[CCSD(T)//ωB97X-D3(BJ)] electron-induced dipolar dissociation of gaseous HfHF into F⁻ and HfH⁺ (remark: not checked against measurements): thermodynamic energy threshold E_thr at 0 K = 10.28 eV
[B2GP-PLYP-D3(BJ)//ωB97X-D3(BJ)] gas-phase dissociative electron attachment e⁻ + AcOnBu → CH3CH2CH2CH2O + CH3CO⁻, parent molecule: butyl acetate (remark: not checked against measurements): thermodynamic energy threshold E_thr at 0 K = 3.88 eV
[ωB97M-V//PBE0-D3(BJ)] gas-phase reaction Mn(EtCp)2 + NH3 → Mn(EtCp)(NH2) + EtCpH (remark: not checked against measurements; the functionals disagree widely; a ground state's spin is unsure; the products need a change of spin; the barrier from the reactants' complex may be much higher): one-step barrier height in enthalpy at 298 K with respect to the free reactants = 200.9 kJ mol⁻¹, G_TS − ΣG(separated reactants) at 298 K and 1 bar, one step = 243 kJ mol⁻¹, G_TS − ΣG(separated reactants) at 500 K and 1 bar, one step = 274 kJ mol⁻¹, G_TS − ΣG(separated reactants) at 700 K and 1 bar, one step = 304 kJ mol⁻¹
[r2SCAN+rVV10] parallel bilayer of InSe with its upper layer shifted 1/6 of the cell's long diagonal from AbbA AbbA stacking, sites lettered from the bottom, anions in capitals, AbbA BccB is at 1/3 (remark: not checked against measurements): E − E(AbbA BccB) = 55.09 meV per unit cell, interlayer distance between facing atomic planes = 3.564 angstrom, ΔV (top vacuum − bottom vacuum) = 0.8 mV